{"formula": "RbZn₂(HPO₄)(PO₄)", "sg": "P1̄", "xc": "r²SCAN", "average Bader volume of Rb [Å3]": 26.9, "average Bader volume of Zn [Å3]": 11.1, "average Bader volume of H [Å3]": 1.4, "average Bader volume of P [Å3]": 2.8, "average Bader volume of O [Å3]": 17.3}
{"formula": "Ni₃Cu₂Zn₂", "sg": "C2/m", "xc": "r²SCAN", "average Bader volume of Ni [Å3]": 11.4, "average Bader volume of Cu [Å3]": 11.6, "average Bader volume of Zn [Å3]": 11.3}
{"formula": "C₄H₁₀Cl₂N₂NiO₂", "sg": "P2₁/c", "xc": "r²SCAN+rVV10", "average Bader volume of N [Å3]": 18.9, "average Bader volume of H [Å3]": 4.5, "average Bader volume of Ni [Å3]": 9.1, "average Bader volume of C [Å3]": 10.4, "average Bader volume of O [Å3]": 16.4, "average Bader volume of Cl [Å3]": 30.8}
{"formula": "Y₂WC₂", "sg": "P4₂/mnm", "xc": "r²SCAN", "average Bader volume of Y [Å3]": 15.7, "average Bader volume of W [Å3]": 19.3, "average Bader volume of C [Å3]": 15.2}